Task: estimate the r2SCAN meta-GGA result for an O atom (bonded to 4 In; 2.59 Å from the defect) at an O vacancy (charge +2; the missing O was bonded to 3 In; nearest metals In at 2.4 Å, In at 2.6 Å, In at 2.9 Å, Zn at 3.1 Å and In at 4.0 Å) in amorphous InGaZnO4 of low density (4.75 g/cm³) (remark: such values missed their lab check; a learned potential made the glass).
Answer: ¹⁷O QCC (C_Q) 3.97 MHz and η_Q 0.52